First-principles data

According to MS-B86bl, CoIn8 in P-62m (remark: doubtful: it includes the strain energy of another functional's geometry) has a formation energy per atom of 0.05 eV/atom.
According to PET-OMat-S+D3(BJ) (machine-learned potential), Au2SiSe3 in Cc, no. 9 has an incompressibility of 36 GPa.